{"compound": "a-InGaZnO4 (cooling rate 270 K/ps)", "system": "Zn atom (bonded to 4 O; 3.35 Å from the defect) at interstitial H (charge -1; as H on metal; nearest metals Zn at 1.6 Å, Ga at 2.4 Å, Ga at 2.6 Å, Zn at 3.3 Å and Zn at 3.4 Å)", "method": "HSE06 on r2SCAN geometries", "remark": "such values missed their lab check; a learned potential made the glass; usually not the lowest form at this charge; includes a lasting rearrangement of the glass", "⁶⁷Zn quadrupole coupling C_Q (eQV_zz/h) [MHz]": 21.8}
{"compound": "surface decomposition of SiHF3* to SiHF2* + F* on the Si termination of TaSi2(10-12)", "method": "RPBE//rev-vdW-DF2", "remark": "a lower path, on which other bonds change too, may exist", "activation energy from the adsorbed reactant [eV]": 1.06, "E_TS − E(gas-phase reactant) [eV]": 1.13}
{"compound": "gaseous SeHMe", "system": "name: hydrido(methyl)selenium", "method": "ωB97M-V without VV10//ωB97X-D3(BJ)", "permanent dipole moment [D]": 1.31}
{"compound": "fourth transition state in the aqueous cleavage of the Si-O bond of SiF3-OGe(OH)3 (a cluster model of SiGe's oxide) by water", "system": "3 further explicit waters, in pure water, associative path; at this point: Si-O breaks", "method": "ωB97M-V/SMD//B3LYP-D4", "WBI of the Si–O bond to the leaving group": 0.25, "partial charge on the central Si from IAO population analysis [e]": 2.05, "IAO-derived partial atomic charge on the O being displaced [e]": -0.82}
{"compound": "reaction H2* → 2 H* on Ru(0001) precovered with 1.3 dmbd per nm²", "system": "1.59 nm² cell, dmbd: 2,3-dimethylbutadiene", "method": "optB88-vdW//rev-vdW-DF2", "remark": "the same calculation in rev-vdW-DF2 missed its lab check on clean surfaces' barriers", "activation energy from the adsorbed reactant [eV]": 0.11, "activation energy of the reverse reaction from the separately adsorbed products [eV]": 0.64, "E_TS − E(gas-phase reactant) [eV]": -0.29}
{"compound": "adsorbed SiH2Cl on Si-terminated tetragonal WSi2(112)", "method": "rev-vdW-DF2", "nearest-neighbor distance from adsorbate Si to surface Si [Å]": 2.35, "longest Si-H bond length in the adsorbate [Å]": 1.50, "intramolecular Si–Cl bond length of the adsorbed species [Å]": 2.09}
{"compound": "random wurtzite Al0.667Sc0.333N alloy", "method": "r2SCAN", "mean q_Bader(Al) [e]": 2.49, "mean q_Bader(Sc) [e]": 1.89, "mean q_Bader(N) [e]": -2.29}
{"compound": "diamond cubic Si", "system": "C_i-As_Si complex, charge 0, spin 1/2, about Cs symmetry, nucleus: As with 1 C at 1.90 Å and 2 Si at 2.34 Å, part of the defect, 1.9 Å from the atom with the most spin", "method": "PBEsol on HSE06 geometries", "remark": "sensitive to the k-mesh", "C_Q(⁷⁵As) [MHz]": -74.6, "atomic spin population (Voronoi partitioning) [electrons]": 0.003}